Simulation summary

## In3GaN4(010) surface (Cm), 3.4-Å-thick slab
optB88-vdW results
remark: doubtful: it includes the strain energy of another functional's geometry
surface energy per unit area: 1.35 J m-2

## 9R Li (R-3m), neutral monovacancy (site 1 of 2), simulation box of 48 atoms
GGA-PBEsol results
DOS within ~0.4 eV of EF: 0.466 states/eV per atom

## SnSi4C5 (R3m), neutral C vacancy (site 4 of 5), simulation box of 30 atoms
GGA-PBE results
average outward relaxation of the first-neighbor shell around the defect: -0.098 Å
largest displacement magnitude among host-lattice atoms: 0.162 Å

## rutile VO2(100) surface (P4_2/mnm), 9.1-Å-thick slab
GGA-PBEsol results
average nearest-neighbor distance: 1.827 Å
separation of the film's two opposite outermost atomic planes: 8.759 Å
minimum atomic pair distance r_min: 1.746 Å

## Au2CdInSn (P-6m2), Ag replacing In (site 2 of 2), x_Ag = 16.7%
GGA-PBEsol results
unit-cell parameter a: 4.383 Å
c lattice constant: 13.37 Å
average distance from the impurity site to the 6 nearest atoms: 2.909 Å
volume change per atom: -0.435 %

## Na6AuCuO4 (Cmmm)
HSE06+D4 results
calculated widest band gap in the vicinity of the Fermi level: 2.967 eV
calculated energy separation between the highest filled and lowest empty states: 2.967 eV

## AlB5O (C2/m)
MACE-MPA-0 (machine-learned potential) results
isotropic shear modulus μ (Hill approximation): 82.95 GPa
modulus of elasticity (Hill average): 216.7 GPa
highest Gamma-point phonon wavenumber of the calculated cell: 1051 cm^-1
ΔE_mix vs. R-3m B6O and R-3m Al6O: 175.5 meV/atom
Hill-averaged Poisson ratio: 0.306
longitudinal wave velocity of the polycrystalline aggregate: 10.52 km/s

## W2MoS3Se3 (Cm), atomically thin sheet, 1 layer thick
HSE results
remark: doubtful
valence band maximum below the vacuum level: 5.70 eV